First-principles data

formula & case & functional & remark & number of gauche bonds in the tails [per cell] & mean number of bonds to the surface [per molecule] & mean bond length from the molecule's O to the surface's Ru [Å] & mean bond length from the molecule's O to the surface's Al [Å] \\
\hline
bare RuAl(110) & ordered monolayer of the phosphonic acid C6H6F9O3P (R-PO(OH)2 → RPO3H* + ½ H2, R = 1H,1H,2H,2H-perfluorohexyl), 3.19 molecules per nm², 2 per cell & rev-vdW-DF2 & r2SCAN+rVV10's magnetism here may be an artefact & 0 & 2 & 2.21 & 1.91 \\